Simulation summary

Compound; Space group; Case; Method; Remark; Surface energy γ [J m-2]
MoCo2Al(110) slab; Fm-3m; 6.2 Å slab; PET-OMat-S (machine-learned potential); -; 1.99
RuNiCuAl2(110) slab; I4mm; 6.3 Å slab; HSE; doubtful: it includes the strain energy of another functional's geometry; 2.01